DFT results

Task: estimate the r²SCAN result for NaSrSb (#62).
Answer: volume 32.1 Å³ per atom